Calculated properties

compound & system & functional & remark & result \\
\hline
TiN(111), with a full layer of O in the places of the next N, and H on one O in three, carrying the product of O-H* + CoCp(CO)2 → O-Co(CO)2* + CpH & reaction Co(CO)2* + H2 → CoH(CO)2* + H* (with that H on an atom that held the fragment), surface cell area 0.93 nm² & rev-vdW-DF2//r2SCAN+rVV10 & not checked against measurements; includes a rearrangement of the surface; the precursor's own reaction is doubtful & activation barrier (from the adsorbed state) 0.59 eV \\
non-crystalline Al2O3 with an areal fluorine density of 7.2 atoms nm⁻² & reaction F* + MoCl5 → Cl* + MoFCl4, surface cell area 1.11 nm² & optB88-vdW//r2SCAN+rVV10 & r2SCAN+rVV10 missed its lab check on barriers; includes a rearrangement of the surface; one patch of a glass that a learned potential made; other bonds change too; the adsorbed molecule has a nearly broken bond; the slab has a lower form & activation barrier (from the adsorbed state) 0.34 eV \\
unpassivated (111)-oriented CoSi2 with a terminal Si-Co-Si trilayer & reaction aniline → NHPh* + H* (by N-H scission), surface cell area 1.10 nm² & optB88-vdW//r2SCAN+rVV10 & r2SCAN+rVV10 missed its lab check on barriers & activation barrier (from the adsorbed state) 0.96 eV; transition-state energy (relative to the separated reactants) -0.11 eV \\
amorphous Si3N4 with 4.3 NH2 and 4.3 NH per nm² & reaction [C5H7O2]* + Mo(C6H6)2 → [C5H7O2]Mo(C6H6)* + C6H6 at a full inhibitor layer of acetylacetone (enol) (bound by Hacac + NH2* → C5H7O2* + NH3; 3.4 per nm²), less one molecule per cell,, 1.16 nm² cell & r2SCAN+rVV10 & not checked against measurements; from a constrained structure, not a true saddle; its edge-sharing tetrahedra may be unusually reactive; one patch of a glass that a learned potential made; the slab has a lower form & activation barrier (from the adsorbed state) 1.27 eV \\